Simulation summary

Formula	Symmetry	System	Theory	Theoretical direct gap E_g,dir [eV]
MgNbFeAl	F-43m	on the lattice of MgNbRuAl	DFT-LDA	1.041